Simulation summary

Calculations on a vacant copper site in Al$_2$Cu$_2$STe$_3$ [C2, No. 5] (defect formation energy minimized over growth conditions) with r2SCAN+rVV10 with HSE06 band edges yield a ΔH$_f$ (E$_F$ = E$_{VBM}$ + E$_g$/2) of -0.11 eV. With r2SCAN with HSE06 band edges, we obtain for Co on In's site in In3AlO6 [R-3] (in the growth that favours it most) (remark: further charges may be stable) a ΔH$_f$ (E$_F$ = E$_{VBM}$ + E$_g$/2) of 1.09 eV. Calculations on tin substituting for arsenic in As$_4$Fe [C222$_1$, No. 20] (Wyckoff 8c, x = 0.18, y = 0.19, z = 0.62, in the chemical potential limit that most favors the defect) with r2SCAN with HSE06 band edges yield a ΔH$_f$ (E$_F$ = E$_{VBM}$ + E$_g$/2) of 1.01 eV. Calculations on indium substituting for silicon in AgBa$_2$Si$_3$ [Fddd, No. 70] (32h position, fractional coordinates 0.11, 0.3, 0.88, optimal growth conditions for forming this defect) with r2SCAN with HSE06 band edges yield a ΔH$_f$ (E$_F$ = E$_{VBM}$ + E$_g$/2) of 0.86 eV. Calculations on Co_Cu in Tb3CuSiSe7 [P6_3, #173] (in the growth environment that most promotes this defect) with r2SCAN with HSE06 band edges yield a ΔH$_f$ (E$_F$ = E$_{VBM}$ + E$_g$/2) of 0.57 eV. With r2SCAN with HSE06 band edges, we obtain for a vacant selenium site in Cu$_2$Ga$_2$SSe$_3$ [C2, No. 5] (lattice site 2a (0 0.74 0), growth environment most favourable for its incorporation) (remark: further charges may be stable) a ΔH$_f$ (E$_F$ = E$_{VBM}$ + E$_g$/2) of 1.86 eV. With r2SCAN with HSE06 band edges, we obtain for lithium substituting for magnesium in MgO$_5$Se$_2$ [Pbcn, No. 60] (defect formation energy minimized over growth conditions) (remark: further charges may be stable) a ΔH$_f$ (E$_F$ = E$_{VBM}$ + E$_g$/2) of -0.15 eV. With r2SCAN with HSE06 band edges, we obtain for gallium substituting for titanium in BaF$_{10}$Ti$_2$ [C2/c, No. 15] (defect formation energy minimized over growth conditions) a ΔH$_f$ (E$_F$ = E$_{VBM}$ + E$_g$/2) of 1.04 eV.